DFT results

- near-interfacial V_O defect with one H atom added, a-HfO2 on a-SiO2, depth in a-SiO2 = 1.5 Å, relative to interface 1: TASK (remark: one site in one model; the passivant doesn't stay bonded at the defect; its depth differs with its charge; the same calculation in HSE06 missed its lab check) thermodynamic charge-state transition energy (+3/+1) measured from the valence band top of amorphous HfO2 1.59 eV
- near-interfacial V_O defect with one N atom added, a-HfO2 on a-Al2O3, depth in a-Al2O3 = 0.1 Å, relative to interface 1: r²SCAN (remark: one site in one model; a metastable level in HSE06; the glass itself may hold the carrier; includes a wider rearrangement of the stack; the same calculation in HSE06 missed its lab check) thermodynamic charge-state transition energy (+3/+2) measured from the valence band top of amorphous HfO2 0.57 eV